G₀W₀@r2SCAN gives In2SrAsP in P63mc, hexagonal (start: r²SCAN, carriers: holes) a minimum directional hole effective mass (G₀W₀) of 0.07 mₑ, a G0W0 hole effective mass along the heaviest direction of 0.56 mₑ, an assured DOS mass m_d* for holes from G₀W₀ of 0.27 mₑ, a hole Fermi-surface complexity factor from one-shot GW of 2.0 and an assured hole complexity factor (G0W0) of 2.0.

r2SCAN predicts that GaSiP2ON5 in P1, triclinic has a theoretical density of 3.45 g/cm^3, a signed distance to the hull of all other phases (positive above) of 17 meV/atom and a cohesive energy per atom of 5.06 eV per atom.

r2SCAN gives galena (PbS) in Fm-3m an electronic contribution to the dielectric constant from r2SCAN of 14.36. Experimentally, it has an electronic permittivity of 17.2 (cubic).

PBEsol gives the (11-20) Al3IrNb2 surface in P63/mmc, hexagonal a surface energy σ of 2.21 J/m2.

PBEsol predicts that InTi3N in Pm-3m, cubic has a shear modulus of elasticity of 33 GPa and a Young's modulus of 93 GPa.

rev-vdW-DF2 predicts that SnNH3ICl in P-1, triclinic has a formation energy from the elements of -0.59 eV per atom.

HSE06 gives Tl2Sr2Pb2Mg3Ge4S16 in I-42d a net spin moment of 0.00 μB/atom.

r2SCAN predicts that the (001) surface of Mn2FeN3 in I4/mmm has a surface energy σ of 1.08 J/m2.

r2SCAN gives GdLuO3 in R-3 a maximum local magnetic moment of 6.84 Bohr magnetons, a magnetization of 0.00 T and an energetic preference for ferromagnetism over the lowest-lying alternative ordering of -2.6 meV per magnetic atom.

r2SCAN predicts that Sc2HfN3 in P-3m1 has a shear modulus of elasticity of 181 GPa and a Young's modulus of 431 GPa.

r2SCAN gives Hf3Ta4Mo4Re in R3m a shear modulus of elasticity of 80 GPa and a Young's modulus of 212 GPa.

r2SCAN+rVV10 predicts that WCs3SbTe3 in Pnma, orthorhombic has a theoretical density of 5.03 g/cm^3, a signed distance to the hull of all other phases (positive above) of 211 meV/atom and a cohesive energy per atom of 3.27 eV per atom.

r2SCAN+rVV10 predicts that Ag8Os13Te26 in C2/m has a formation energy from the elements of -0.04 eV per atom.

r2SCAN predicts that the (0001) Zn2Cu2Ca3P4 surface in P-3m1, trigonal has a surface energy σ of 0.58 J/m2.

r2SCAN+rVV10 gives ordered CuSe0.5S0.5 in P-4m2, tetragonal a charge-current spin polarization P_j (majority spin positive) of 0.00 %, a Fermi velocity (RMS average) of 4.92 10⁵ m/s, a smallest unscreened plasma frequency for any polarisation direction of 4.67 eV, a bulk resistivity times mean free path, ρ_0λ of 9.6 10⁻¹⁶ Ω m², a product of bulk resistivity and mean free path along the most favourable axis of 8.8 10⁻¹⁶ Ω m² and a (ρλ)_max (worst axis) of 11.9 10⁻¹⁶ Ω m².

r2SCAN predicts that the (0001) GaCo surface in P-31m, trigonal has a surface energy σ of 1.69 J/m2.

r2SCAN+rVV10 predicts that In4Pd3Mg in Im-3m, cubic has a formation energy from the elements of -0.40 eV per atom.

HSE06 predicts that SnAu2CdS4 in P-42c, tetragonal (temperature: 300) has a component of the lattice thermal conductivity tensor along c at 300 K (DFT-HSE06, BTE) of 1.02 W/m·K.

phonons alone in PBEsol, at 300 K predicts that Zn9Cu6Mg2Ca2 in R-3m, rhombohedral has an electron mean free path at 300 K of 11.3 nm.

r2SCAN gives CdTe2 in Pa-3, cubic (carriers: holes, per-atom: 0.1) a r2SCAN superconducting transition temperature at a doping of 0.1 holes per atom of 0.0 K, a T_c (anisotropic, r2SCAN, 0.1 holes/atom) of 0.0 K, a r2SCAN electron-phonon coupling constant λ at a doping of 0.1 holes per atom of 0.23 and an ω_log (r2SCAN, 0.1 holes/atom) of 8.8 meV.

HSE06 predicts that TiSn2O6 in P42/mnm has a calculated energy gap of 3.58 eV.

strained cells' levels (r2SCAN, without spin-orbit coupling) gives LaTlSe2 in Fd-3m, cubic (temperature: 600, bands: hse06, carriers: holes, doping: 19) a deformation potential constant for holes of 1.6 eV.

HSE06 predicts that PtMnO4 in P2/m, monoclinic (temperature: 300) (remark: without scattering by spins) has a largest principal value of the lattice thermal conductivity tensor at 300 K (HSE06, phonon BTE) of 67.17 W/m·K, an average lattice thermal conductivity without isotope scattering at 300 K from the Boltzmann transport equation using HSE06 of 42.59 W/m·K, an a-axis lattice thermal conductivity at 300 K (BTE, HSE06) of 29.19 W/m·K, a lattice thermal conductivity along the b axis at 300 K from the Boltzmann transport equation with HSE06 of 67.17 W/m·K and a component of the lattice thermal conductivity tensor along c at 300 K (DFT-HSE06, BTE) of 30.42 W/m·K.

HSE06 gives HgGe2Si2O7 in P-1, triclinic a calculated energy gap of 4.33 eV.

HSE06 gives BeZn2Te3 in Imm2, orthorhombic a calculated energy gap of 2.78 eV.

r2SCAN gives Ir7Os8Li6 in P-3m1, trigonal a formation energy from the elements of -0.12 eV per atom.

r2SCAN predicts that NbTi3Hf2N6 in C2/m, monoclinic has a theoretical density of 8.98 g/cm^3, a signed distance to the hull of all other phases (positive above) of 56 meV/atom, a cohesive energy per atom of 6.94 eV per atom and a N(E_F) of 0.39 per eV per atom.

Boltzmann equation in PET-MAD, on a structure that the potential relaxed and DFT didn't predicts that GaCdCsTe3 in C2/c, monoclinic (temperature: 300) has a fractional contribution of the wave-like channel to κ_ph at T = 300 K from the BTE using a machine-learning potential (MLP) of 27.71 %, a Γ_4ph/Γ_total of heat-carrying modes (300 K, BTE, ML potential) of 12.2 %, a Λ at κ_cum/κ_L = 0.5 (MLP-based phonon BTE, 300 K) of 17.8 nm, a 300 K lattice thermal conductivity (LTC) along a from the Peierls–Boltzmann equation using a machine-learned potential of 0.59 W/m·K, a MLIP-BTE κ_l ∥ b at 300 K of 0.58 W/m·K and a lattice thermal conductivity along [001] at 300 K obtained by solving the BTE with MLIP force constants of 0.29 W/m·K.

Boltzmann equation in r2SCAN gives Cu2HgSiSe2S2 in C2 an off-diagonal share of κ_lat at 300 K with the r2SCAN meta-GGA of 8.00 %, a κ_L anisotropy (max/min) at 300 K from the r²SCAN phonon BTE of 1.48, a lattice thermal conductivity along the least conductive direction at 300 K (BTE, r2SCAN) of 1.02 W/m·K, a mean phonon Γ/ω (r2SCAN, 300 K) of 4.3 % and a direction-averaged lattice contribution to the thermal conductivity at 300 K from Boltzmann transport theory at the r2SCAN level of 1.29 W/m·K.

r2SCAN gives the (110) Nb3Zr surface in Fm-3m, cubic a surface energy σ of 1.92 J/m2.

r2SCAN+rVV10 predicts that HfTe2O6 in P21, monoclinic has a K_0 of 39 GPa.

r2SCAN, for the best-conducting or the mean polarisation gives C54 titanium digermanide (remark: above a zero of ε1 at 1.09 eV that is too damped to count) a first plasmon energy E_p (best-conducting or mean polarisation) of 18.23 eV.